DFT results

Crystal & Symmetry & Case & Method & Remark & Result \\
\hline
Mo3WO12 & Cm & +1% (001) biaxial strain & r2SCAN+rVV10 & - & E(ε) − E(0) 1.897 meV per atom; average in-plane stress (σxx + σyy)/2 (tensile > 0) 2.578 GPa \\
MgCd3Te4 & I-42m & +0.75% (110) biaxial strain & PET-OMat-S (machine-learned potential) & - & E(ε) − E(0) 0.784 meV per atom; average in-plane stress (σxx + σyy)/2 (tensile > 0) 0.449 GPa \\
In2Ga5P6Sb & R3m & +0.75% (0001) biaxial strain & DFT-r2SCAN & - & E(ε) − E(0) 1.201 meV per atom; average in-plane stress (σxx + σyy)/2 (tensile > 0) 1.196 GPa \\
WMo6 & C2/m & biaxially strained by +1.6% in the (001) plane, cell otherwise fixed & EAM (force field) & - & E(ε) − E(0) 15.16 meV per atom; average in-plane stress (σxx + σyy)/2 (tensile > 0) 9.323 GPa \\
SrCaO2 & R-3m & -1% (0001) biaxial strain & PET-OMat-S+D3(BJ) (machine-learned potential) & - & E(ε) − E(0) 1.933 meV per atom; average in-plane stress (σxx + σyy)/2 (tensile > 0) -2.033 GPa \\
Ca5Au4Mg & P4/mmm & uniaxial strain ε = +2.4% along [001] & SevenNet-0 (machine-learned potential) & - & E(ε) − E(0) 1.112 meV per atom; uniaxial tensile stress (negative in compression) 0.598 GPa \\
Pb3Sb2O8 & C2/m & biaxially strained by +3% in the (001) plane, cell otherwise fixed & r2SCAN+rVV10 & - & E(ε) − E(0) 10.74 meV per atom; average in-plane stress (σxx + σyy)/2 (tensile > 0) 3.646 GPa \\
Ga4As3Bi & P-43m & +1.5% [001]/[110] shear strain & DFT-HSE06 & doubtful: the result may have an error that comes from the set-up or the analysis & E(ε) − E(0) 1.135 meV per atom; shear stress component 0.909 GPa \\
nevskite (BiSe) & - & +1.5% [11-20]/[0001] shear strain & GFN1-xTB (tight binding) & - & E(ε) − E(0) 0.534 meV per atom; shear stress component 0.443 GPa \\
U2Ni3Al & P63/mmc & uniaxial strain ε = +1.6% along [11-20] & SevenNet-0 (machine-learned potential) & - & E(ε) − E(0) -10.18 meV per atom; uniaxial tensile stress (negative in compression) -3.652 GPa \\
ScGa3Al3N7 & Cm & uniaxial strain ε = -3% along [010] & MACE-MPA-0 (machine-learned potential) & - & E(ε) − E(0) 8.318 meV per atom; uniaxial tensile stress (negative in compression) -7.825 GPa \\
LiAs3O8 & C2/m & -1.5% biaxial strain in the (001) plane & CHGNet 0.3.0 (machine-learned potential) & - & E(ε) − E(0) 2.864 meV per atom; average in-plane stress (σxx + σyy)/2 (tensile > 0) -2.319 GPa \\
Sc3GaAl2N6 & Cm & uniaxial strain ε = +1.6% along [001] & PET-MAD-S 1.6+D3(BJ) (machine-learned potential) & - & E(ε) − E(0) 2.464 meV per atom; uniaxial tensile stress (negative in compression) 4.169 GPa \\
Cd3Zn2Se2Te3 & R3m & +2.25% [1-100]/[0001] shear strain & Stillinger-Weber (force field) & - & E(ε) − E(0) 1.020 meV per atom; shear stress component 0.496 GPa \\
ZrAl3-type Pd3In & I4/mmm & +1% biaxial strain in the (001) plane, other dimensions held & PET-OMat-S (machine-learned potential) & - & E(ε) − E(0) 2.926 meV per atom; average in-plane stress (σxx + σyy)/2 (tensile > 0) 2.773 GPa \\
Pt3Al & Pm-3m & biaxially strained by +1.6% in the (110) plane, cell otherwise fixed & MEAM (force field) & - & E(ε) − E(0) 13.23 meV per atom; average in-plane stress (σxx + σyy)/2 (tensile > 0) 8.724 GPa \\
Sc6In2CN & P4/mmm & +1.5% shear strain between [110] and [001] & MACE-MPA-0 (machine-learned potential) & - & E(ε) − E(0) 1.192 meV per atom; shear stress component 1.387 GPa \\
Zr2PdSi2 & Immm & uniaxial strain ε = +3% along [010] & PET-MAD-S 1.6 (machine-learned potential) & - & E(ε) − E(0) 7.932 meV per atom; uniaxial tensile stress (negative in compression) 5.001 GPa \\
Sc2IrAgAl4 & Amm2 & -1.5% (010) biaxial strain & MACE-MPA-0 (machine-learned potential) & - & E(ε) − E(0) 4.282 meV per atom; average in-plane stress (σxx + σyy)/2 (tensile > 0) -2.691 GPa \\
CoPd2 & Immm & +0.75% (001) biaxial strain & SevenNet-0 (machine-learned potential) & - & E(ε) − E(0) 1.151 meV per atom; average in-plane stress (σxx + σyy)/2 (tensile > 0) 1.712 GPa \\
GaAlSe2 & I4/mcm & +0.5% (001) biaxial strain & rSCAN & - & E(ε) − E(0) 0.175 meV per atom; average in-plane stress (σxx + σyy)/2 (tensile > 0) 0.312 GPa \\
Pb3SnTe4 & C2/m & +0.5% biaxial strain in the (001) plane & CHGNet 0.3.0 (machine-learned potential) & - & E(ε) − E(0) 0.144 meV per atom; average in-plane stress (σxx + σyy)/2 (tensile > 0) 0.114 GPa \\
CsRbV2N4 & F-43m & -2.4% (001) biaxial strain & MS-PBEl & - & E(ε) − E(0) 8.646 meV per atom; average in-plane stress (σxx + σyy)/2 (tensile > 0) -2.981 GPa \\
Sc4AlInSi4 & P4/m & +6.75% [110]/[001] shear strain & PET-MAD-S 1.6 (machine-learned potential) & - & E(ε) − E(0) 17.43 meV per atom; shear stress component 4.633 GPa \\